Computed values

crystal  system  theory  remark  result
Ni at the Σ3 (112)[1-10] symmetric tilt grain boundary in fcc Cu  one solute atom per 0.63 nm²  RPBE  the same calculation in r2SCAN missed its lab check  segregation energy from a substitutional site in bulk Cu (negative if bound) (most stable site) -0.02 eV
rhenium at the coincidence-lattice interface of copper (111) with the (0001) face of β-phase Si3N4  solute coverage 1 atom per 0.50 nm², 9:1 coincidence cell, 0° rotation, Si3N4 strained -0.3% and -0.3%  DFT-PBEsol  not checked against measurements; an idealized interface, with no sites tried inside the Si3N4  segregation energy from a substitutional site in bulk Cu (negative if bound) (most stable site) -0.41 eV
Sn at the Cu(111)/TiN(111) coincidence interface with N-terminated TiN  on the highest-compression Cu site, 1 solute per 0.66 nm², 4:3 surface-cell ratio, 30° in-plane rotation, TiN under -2.4% and -2.4% strain  DFT-r2SCAN  not checked against measurements; an idealized interface, with no sites tried inside the TiN  segregation energy from a substitutional site in bulk Cu (negative if bound) 0.57 eV
indium at the coincidence-lattice interface of copper (111) with the tantalum-terminated (0001) face of WC-type TaN  solute coverage 1 atom per 0.66 nm², 4:3 coincidence cell, 30° rotation, TaN strained -0.6% and -0.6%  DFT-PBEsol  not checked against measurements; an idealized interface, with no sites tried inside the TaN  segregation energy from a substitutional site in bulk Cu (negative if bound) (most stable site) -0.08 eV
Ag at the Cu(111)/bcc Ta(110) coincidence interface  replacing one Cu atom 1.1 Å from the interface, one solute per 0.78 nm², 14:10 commensurate surface cells, twist angle 10.2°, in-plane strains of 3.1% and -2.7% in Ta  DFT-r2SCAN  not checked against measurements; an idealized interface, with no sites tried inside the Ta  segregation energy from a substitutional site in bulk Cu (negative if bound) -0.10 eV
Co at the coincidence boundary between Cu (111) and hexagonal wurtzite AlN (000-1) terminated by N  solute coverage 1 atom per 0.72 nm², 13:9 coincidence cell, 13.9° rotation, AlN strained -2.2% and -2.2%  DFT-r2SCAN  not checked against measurements; an idealized interface, with no sites tried inside the AlN  segregation energy from a substitutional site in bulk Cu (negative if bound) (most stable site) -0.27 eV
cobalt at the coincidence-lattice interface of copper (111) with the oxygen-terminated (0001) face of α-quartz SiO2  on the highest-compression Cu site, 1 solute per 0.66 nm², 4:1 surface-cell ratio, 0° in-plane rotation, SiO2 under 2.8% and 2.8% strain  DFT-r2SCAN  not checked against measurements; an idealized interface, with no sites tried inside the SiO2  segregation energy from a substitutional site in bulk Cu (negative if bound) -0.05 eV
Al at the coincidence interface of Cu(111) with Ti(0001)  substituting on the most open Cu site, one solute atom per 0.66 nm², matched at 4:3 surface cells, rotated by 30°, Ti strained by -0.6% and -0.6%  DFT-r2SCAN  not checked against measurements; an idealized interface, with no sites tried inside the Ti  segregation energy from a substitutional site in bulk Cu (negative if bound) 0.08 eV
Sn at the coincidence-type interphase boundary between (111)-oriented Cu and (0001)-oriented, Ta-terminated trigonal Ta2N  solute coverage 1 atom per 0.72 nm², 13:9 coincidence cell, 13.9° rotation, Ta2N strained -1.2% and -1.2%  RPBE  not checked against measurements; an idealized interface, with no sites tried inside the Ta2N  segregation energy from a substitutional site in bulk Cu (negative if bound) (most stable site) -0.34 eV
Zn solute at the Cu(111)∥BLG coincidence-lattice interface  interfacial area of 0.66 nm² per solute, 12:13 surface-cell matching, rotated 16.1°, strains of -1.5% and -1.5% applied to the graphene  RPBE+D4  not checked against measurements; an idealized interface, with no sites tried inside the graphene  segregation energy from a substitutional site in bulk Cu (negative if bound) (most stable site) -0.29 eV